Calculated properties

| Crystal | Symmetry | Functional | Electron effective mass [m_0] |
|---|---|---|---|
| TlCdRhCl<sub>6</sub> | P312 | mBJ | 2.42 |
| Zr<sub>2</sub>SnS<sub>2</sub>Se<sub>4</sub> | P3m1 | HSE06+D3(BJ) | 0.44 |
| Sr2AsBr | R-3m | WC | 0.23 |
| NaBZrO4 | I-4 | HISS | 0.68 |
| Li<sub>2</sub>GeSSe<sub>2</sub> | Cmc2<sub>1</sub> | GGA-PBEsol | 0.59 |
| K<sub>2</sub>MnCl<sub>5</sub>Br | I4mm | GGA-PBEsol | 0.72 |
| YGaO<sub>2</sub>S | P4mm | GGA-PBEsol | 0.25 |
| RbTlPb<sub>2</sub>Cl<sub>6</sub> | R3 | GGA-PBEsol | 0.86 |